DFT results

PBEsol+U predicts that Ca2Nb3O8 (C2/m) (remark: without LO-TO splitting) has a highest phonon wavenumber at q = 0 (without LO–TO splitting) of 700 cm⁻¹.
r2SCAN+U gives cobalt metaphosphate (C2/c) a vibrational Helmholtz energy A_vib at 50 K of 97 meV atom⁻¹, a vibrational Helmholtz energy A_vib at 100 K of 96 meV atom⁻¹, a vibrational Helmholtz energy A_vib at 200 K of 90 meV atom⁻¹, a vibrational Helmholtz energy A_vib at 298 K of 77 meV atom⁻¹, a vibrational Helmholtz energy A_vib at 600 K of 8 meV atom⁻¹ and a vibrational Helmholtz energy A_vib at 1000 K of -133 meV atom⁻¹.
r2SCAN + SOC predicts that electrons in the conduction band of tin(II) iodide (C2/m) has a maximum power factor per unit relaxation time (PF/τ) at 300 K of 9.2 ×10¹⁰ W/(m K² s), a maximum power factor per unit relaxation time (PF/τ) at 600 K of 17 ×10¹⁰ W/(m K² s) and a maximum power factor per unit relaxation time (PF/τ) at 900 K of 23 ×10¹⁰ W/(m K² s).
DFT-r2SCAN predicts that Ti3GaN (Cmcm) has a resistivity ρ at 300 K of 30 uOhm cm.
r2SCAN + SOC gives electrons in the conduction band of Al2BiSb (I-42d) (remark: The undoped crystal's own electrons and holes change the coefficient by 10 μV/K or more up to 10¹⁸ per cm³ at 900 K, and the second set's often at heavier doping and lower temperature too. Those values hang on the gap, and on giving electrons and holes the same relaxation time. r2SCAN usually makes a gap too narrow. HSE06 gives these bands a gap of 0.86 eV) a Seebeck coefficient α for a doping density of 1e+18/cm³ at 900 K of -539 μV/K, a Seebeck coefficient α for a doping density of 1e+19/cm³ at 900 K of -446 μV/K, a Seebeck coefficient α for a doping density of 1e+20/cm³ at 900 K of -268 μV/K and a Seebeck coefficient α for a doping density of 1e+21/cm³ at 900 K of -117 μV/K.
DFT-r2SCAN predicts that FeGe (C2/m) (at 600 K) has a cutoff frequency for 50% of the phonon heat transport in 100 nm grains of 88 cm⁻¹ and a cutoff frequency for 90% of the phonon heat transport in 100 nm grains of 215 cm⁻¹.
DFT-r2SCAN gives BaYF5 (C2/c) (at a temperature of 300 K) a κ_lat (a axis) of 2.8 W/m-K, a lattice thermal conductivity along the b axis of 1.6 W/m-K and a c-axis phonon thermal conductivity k_ph of 2.6 W/m-K.
DFT-r2SCAN gives KCr3Se3 (P63/m) (at 600 K) a cutoff frequency for 50% of the phonon heat transport in 100 nm grains of 56 cm⁻¹ and a cutoff frequency for 90% of the phonon heat transport in 100 nm grains of 172 cm⁻¹.